When the reaction HfI4 → HfI3* + I* on amorphous HfO2 film surface with an areal OH density of 6.7/nm² (A = 1.19 nm², P = 10 Pa) is calculated with transition-state theory on r2SCAN+rVV10 (remark: this method missed its lab check on sticking probabilities; one patch of a glass that a learned potential made), the log10 of the forward prefactor in s⁻¹ at 250 °C, with the adsorbed state as the initial state is 12.1 and the lg(k/s⁻¹) for the reaction starting from the adsorbed state, 250 °C is 5.6.
When a single Ni dopant replacing a host atom 3.7 Å under the Cu(110) surface is calculated with r2SCAN+rVV10 on rescaled rev-vdW-DF2 geometries (remark: the same calculation in rev-vdW-DF2 missed its lab check on pure metals), the substitution energy relative to bulk Cu and ferromagnetic bulk Ni is 0.01 eV.
When the reaction Ge (second layer) + Si (top layer) → Ge (top layer) + Si (second layer) (direct exchange between the top two layers; the two bonded atoms swap places directly, with no adatom or vacancy to help) on clean Si(001)-(2×1) under +1.5% biaxial strain (lateral cell area of 2.44 nm²) is calculated with RPBE//r2SCAN+rVV10 (remark: not checked against measurements; a bare dimer is flat rather than buckled in some state; a higher saddle may lie on the way; on this stretched face a flat dimer may be lower), the reaction barrier is 1.68 eV and the activation energy for the back reaction is 2.05 eV.
When perovskite CaTiO3 with 5 Zr for Ti in 8 formula units (one quasi-random cell, stress-free, space group P1, pseudocubic axes a ≤ b ≤ c) is calculated with GGA-PBEsol (remark: not checked against measurements), the a is 3.920 angstrom, the b is 3.927 angstrom, the cell length c is 3.939 angstrom, the V_cell/Z is 60.61 Å3, the mean octahedron–anion–octahedron bond angle is 147.5 degrees and the max. cell-angle deviation from 90° is 1.8 degrees.
When interstitial C at the asymmetric 70° grain boundary (10 -6 -4 1)/(8 -6 -2 -9) in hcp Ru (site ranked 59 of 94 from the most stable by a learned potential, 0.99 solute atoms per nm²) is calculated with r²SCAN (remark: not checked against measurements), the segregation energy, E_seg = E(segregated) − E(most stable site in bulk Ru) is -0.14 eV.
When a Cl-for-O substitution neighboring H at an interstitial site (Cl_O–H_i) in alpha-alumina (most stable configuration of each charge state) is calculated with r²SCAN (remark: not checked against measurements), the lowest diagonal component of the elastic dipole tensor in its principal axes, for charge state +2 and a Fermi level at the valence band edge (positive if it swells the crystal) is 15.0 eV, the second-largest principal value of the elastic dipole tensor Pij at q = +2 with the Fermi level at the valence band edge (positive sign for expansion) is 20.4 eV and the maximum principal elastic dipole, charge +2, EF − E_VBM = 0 (positive for expansion) is 44.2 eV.
We ran r2SCAN+rVV10 on a Cl atom (in Cl2Mo; bonded to Mo, and to Mo of the surface) of the adsorbed product of the step MoCl3* → MoCl2* + Cl* (earlier: MoCl5 dissociates at its bond to Cl, then the fragment gives Cl to the face) on clean Mo(110) surface (coverage 0.89 × 10¹⁴ cm⁻²) (remark: the product may have lower forms) and found that its interatomic distance between bonded Cl and Mo atoms is 2.40 angstrom, its chlorine–molybdenum bond distance to the surface is 2.57 angstrom and its z coordinate relative to the highest non-hydrogen atom of the slab without adsorbate is 2.6 angstrom.
When an In atom (bonded to 6 O; 3.69 Å from the defect) at an O vacancy holding one H (charge -1; as H on metal; the missing O was bonded to 1 In, 1 Ga and 2 Zn; nearest metals Zn at 1.6 Å, In at 2.0 Å, In at 2.2 Å, Zn at 2.3 Å and Ga at 3.0 Å) in In-Ga-Zn oxide (amorphous, 4:2:3 metal atomic ratio) is calculated with r²SCAN (remark: not checked against measurements; a learned potential made the glass; it may ionize in a larger cell; metals trap two of the electrons, and in HSE06 such forms are almost never as stable as charge +1; without the cell's charged background, about 0.2 eV higher per unit of positive charge; with the core hole its sign may differ), the initial-state ΔBE(In 1s) vs. the In mean in the defect-free film is -0.18 eV and the In 1s BE shift (initial state only, same atom, defective minus pristine) is 0.06 eV.
We ran ωB97X-D3(BJ) on gaseous COBr⁺ (singlet, cation of: bromooxocarbon) and found that its C–O distance is 1.118 angstrom, its C–Br distance is 1.731 angstrom and its Br–C–O angle is 180 degrees.
We ran r²SCAN on an O atom (bonded to 2 In, 1 Ga and 1 Zn; 3.42 Å from the defect) at interstitial H (charge +1; as a hydroxyl; nearest metals Zn at 2.4 Å, Zn at 2.5 Å, Zn at 2.7 Å, Ga at 3.1 Å and Ga at 3.1 Å) in In-Ga-Zn oxide (amorphous, 1:2:1 metal atomic ratio) (remark: not checked against measurements; a learned potential made the glass; without the cell's charged background, about 0.2 eV higher per unit of positive charge; with the core hole its sign may differ) and found that its initial-state ΔBE(O 1s) vs. the O mean in the defect-free film is 0.26 eV and its O 1s BE shift (initial state only, same atom, defective minus pristine) is -0.04 eV.
When a Mg-for-In substitution (Mg_In) in bixbyite indium oxide [Ia-3] (charge +1, spin 1, on the In site with 6 O at a mean 2.19 Å, about C1 symmetry, nucleus: In with 5 O at 2.08 to 2.20 Å, 2.53 Å from the atom with the most spin) is calculated with PBEsol on HSE06 geometries (remark: a lower, rearranged state exists; the isotropic part lacks core polarization), the indium-115 isotropic HFC constant is -78.7 MHz and the anisotropic ¹¹⁵In hyperfine interaction constant b (A∥ = a + 2b) is 1.03 MHz.
We ran optB88-vdW//rev-vdW-DF2 on the reaction Ni(EtCp)2* + H* → Ni(EtCp)* + EtCpH* on Ni-terminated δ-Ni2Si(100) (axes b < a < c) (EtCpH: 1-ethylcyclopentadiene) (remark: this method puts whole depositions too far uphill) and found that its reaction energy with each species adsorbed separately is -2.66 eV.
We ran LAK on r2SCAN geometries on an O atom (bonded to 1 In and 2 Ga at 1.83 to 2.09 Å) in amorphous ternary oxide containing indium and gallium in a mole ratio of 1 to 1 (melt-quench model no. 3, without defects) (remark: such values missed their lab check; a learned potential made the glass) and found that its C_Q(¹⁷O) is 5.36 MHz.
When SiBrCH3* → SiCH3* + Br* on the Si-terminated tetragonal MoSi2(112) surface is calculated with r2SCAN+rVV10//rev-vdW-DF2 (remark: the same calculation in rev-vdW-DF2 missed its lab check), the Ea from the adsorbed reactant is 0.25 eV.
We ran HSE on a Se-for-O substitution (Se_O) in InGaZnO4 (IGZO) [P2/m] (ordered-cation cell, O site, neighbours 2 Ga + 2 Zn, d_avg = 2.03 Å, M = 1 μB (q = +3), M = 0 μB (q = +2), metastable at q = +3) (remark: one charge is never the lowest (negative U); one charge would lose its carrier to a band) and found that its total mass-weighted distortion ΔQ (+3/+2) is 4.69 amu^½ Å and its largest single-atom relaxation between charge states +3 and +2 is 0.26 angstrom.
We ran harmonic transition-state theory on rev-vdW-DF2 on the reaction Ir(MeCp)(chd)* → Ir(cyclo[CH2CHCHCHCHCH])(MeCp)* + H* on Ir(111) precovered with 1.2 (MeCp) per nm² (1.61 nm² cell, chd: 1,3-cyclohexadiene) (remark: this method missed its lab check on clean surfaces' barriers; any barrier to entering the layer is left out; may be too fast, as any rise to the separated fragments isn't counted) and found that its log10 γ (reaction probability per gas-phase collision with the surface, no blocking by the layer, 300 °C) is -1.3.
When gaseous IrO2Cl2 (name: dichlorodioxoiridium) is calculated with ωB97M-V//ωB97X-D3(BJ), the E(cation//cation) − E(cation//neutral) is -0.28 eV and the anion relaxation energy (E_relaxed − E_neutral geometry) is -1.37 eV.
We ran r2SCAN+rVV10//rev-vdW-DF2 on CH3CHOH adsorbed on Rh(111) precovered with 9.9 CO per nm² (1.01 nm² cell) (remark: the same calculation in rev-vdW-DF2 missed its lab check on clean surfaces; includes a transfer of charge that depends on the cell, and is probably overstated; the slab's lower magnetic state isn't used) and found that its E_f [CH4(g)/H2O(g)/H2(g) reference] is 1.35 eV.
We ran LC-ωPBE-D3(BJ)/SMD//B3LYP-D4 on the aqueous cleavage of the Si-O bond of SiF3-OSi(OH)2F (a cluster model of SiO2) by water (helped by H3PO4) (3 further explicit waters, etchant at 1 mol/L, an alternative to the lowest path found, associative path) (remark: this method missed its lab check; rough, as a constrained structure stands in for a saddle) and found that its free energy of activation ΔG_act (25 °C, max. rise from reactants or any prior minimum) is 39.8 kJ mol⁻¹.
We ran r2SCAN + Boltzmann transport with a constant relaxation time on La4Si4I3 [C2/m] (r2SCAN-relaxed structure, b < c < a) (remark: this method missed its lab check on Hall coefficients for a constant mean free path; without dispersion, so weakly bound layers or chains may lie too far apart; may not be converged; so anisotropic that a polycrystal's value can lie far from the mean; numerically unsure, as it hardly conducts in one direction) and found that its ordinary Hall effect (OHE) coefficient averaged over orientations at 295 K (weak field, negative for electrons) is -2.02 ×10⁻¹⁰ m³/C.
When substitutional Mg (Mg_Au) in Au (gold) is calculated with GGA-PBEsol (remark: this method missed its lab check), the isotropic elastic dipole (positive for lattice expansion) is -0.4 eV.
When CHC adsorbed on Al-terminated θ-CuAl2(001) is calculated with optB88-vdW//rev-vdW-DF2 (remark: the same calculation in rev-vdW-DF2 missed its lab check; the surface itself rearranges), the E_f (vs. CH4(g), H2(g)) is 3.11 eV.
When the reaction Si-O + NH3 → Si-NH2 + H-O of one molecule with one Si-O bond in a-SiO_x with x = 1.75 (simulation cell: Si40O70) (attack on Si bonded to 3 O and 1 Si at one representative 1.63 Å bond, leaving O bonded to 2 Si, 147° bond angle at that O) is calculated with PBE0-D3(BJ) on r2SCAN+rVV10 geometries (remark: barely checked against measurements; the glass is a bond-switching model; probably about 0.2 eV too low, to judge by coupled cluster on molecules; the attacked bond doesn't fully break), the ETS (vs. free gas + empty glass) is 1.95 eV.
We ran PBEsol ΔSCF on HSE06 geometries on a Hf atom (bonded to 6 O at 2.06 to 2.59 Å and 1 Si at 2.68 Å; 1.7 Å from the defect's centre; 1.2 Å into the orthorhombic Hf0.5Zr0.5O2 from the interface) at an O vacancy (charge -2; 0.3 Å into the orthorhombic Hf0.5Zr0.5O2 from the interface) in a stack of orthorhombic Hf0.5Zr0.5O2(100) on amorphous SiO2 (remark: atoms' shifts narrowly missed their lab check; one small model of the interface; the alloy is an ordered stand-in; the frozen core made Hf's shifts 21% too large in test molecules) and found that its core-level Hf 4f binding-energy shift (relative to the mean line inside the orthorhombic Hf0.5Zr0.5O2 without the defect) is -1.35 eV, its initial-state part of the Hf 4f shift (relative to the mean line inside the orthorhombic Hf0.5Zr0.5O2 without the defect) is -0.79 eV and its final-state relaxation contribution to the Hf 4f binding energy shift relative to the average for atoms inside pristine orthorhombic Hf0.5Zr0.5O2 is -0.56 eV.